Calculated properties

Compound, System, Method, Isotropic ¹³C hyperfine coupling constant [MHz], Dipolar ¹³C hyperfine coupling constant T (A∥ = a_iso + 2T) [MHz], N↑ − N↓ in the atom's Voronoi cell [electrons]
4H-SiC, "Be at the Si position paired with Cl at the C position (Be_Si–Cl_C), 4H polytype, charge 0, spin 1/2, on the hexagonal site of C and the quasi-cubic site of Si, about C1 symmetry, nucleus: C with 4 Si at 1.86 to 1.90 Å, 4.38 Å from the atom with the most spin", PBEsol on HSE06 geometries, 29.7, 0.84, 0.013